| formula | symmetry | case | method | result | measured |
|---|---|---|---|---|---|
| intermetallic SrPd2Cu3 | P6/mmm, hexagonal | - | PBEsol | magnetization M 0.00 Bohr magnetons per atom | - |
| barium calcium niobium oxide (BaCaNb2O6) | Imm2, orthorhombic | - | r2SCAN, from the optical spectrum | plasma frequency of the conduction electrons 4.45 eV | - |
| intermetallic Na2Pd3In | R-3m, rhombohedral | - | r²SCAN | G 34 GPa; modulus of elasticity in tension 90 GPa | - |
| magnesium germanium nitride | Pmc2_1, orthorhombic | - | r²SCAN | volumetric mass density 4.44 g/cm³; ΔE vs. competing phases 38 meV/atom; atomisation energy per atom 4.49 eV per atom | MgGeN2 (Pna21): density 4.41 g/cm³ (X-ray density, X-ray powder diffraction) |
| cubic CaAuBi | - | temperature: 300 | scattering in proportion to the density of states in r2SCAN with spin-orbit coupling | Seebeck coefficient α (no doping, 300 K, 1/τ ∝ DOS) -22 uV/K | - |
| barium iridium nitride (Ba3IrN3) | P6_3/m, hexagonal | - | r2SCAN+rVV10 | highest magnetic moment on any atom 0.18 μ_B; J_s 0.00 T; modulus of the electron spin polarization P(E_F) 0.0 % | - |
| thallium lutetium tungsten oxide (TlLuW2O8) | P-3m1, trigonal | - | r²SCAN | high-frequency dielectric constant ε_∞ 3.17 | - |
| As2 Pd1 Ru1 S2 | P2_1, monoclinic | - | r2SCAN+rVV10 | static dielectric constant 31.6 | - |
| barium cadmium phosphide (BaCd2P2) | P-3m1, trigonal | temperature: 300 | Boltzmann equation in PET-MAD, on a structure that the potential relaxed and DFT didn't | relative coherence contribution to the lattice thermal conductivity at room temperature (BTE, machine-learned potential) 1 %; 4-phonon scattering normalised by total scattering for heat-transporting modes at room temperature (phonon Boltzmann equation, MLFF) 21 %; thermal-conductivity-weighted median phonon mean free path at room temperature from the BTE with a machine-learning interatomic potential 41.7 nm | - |
| lithium monosilicide | Cmcm, orthorhombic | - | r²SCAN | magnetization M 0.00 Bohr magnetons per atom | - |
| intermetallic Lu2CoGa8 | P4/mmm, tetragonal | - | r²SCAN | volumetric mass density 8.61 g/cm³; ΔE vs. competing phases -2 meV/atom; atomisation energy per atom 3.74 eV per atom; electronic density of states at the Fermi level N(E_F) 0.35 per eV per atom | - |
| F1 K5 Mo4 O14 | C2/c, monoclinic | - | r²SCAN | volumetric mass density 3.43 g/cm³; ΔE vs. competing phases 2 meV/atom; atomisation energy per atom 5.12 eV per atom | - |